Calculated properties

Formula & Symmetry & Functional & Remark & Formation energy [eV per atom] \\
\hline
orthorhombic Sc$_5$PBi$_3$As & Imm2, No. 44 & PBEsol & - & -1.0 \\
Sr2CoTcO6 & I4/m & r2SCAN & not the ground state & -2.3 \\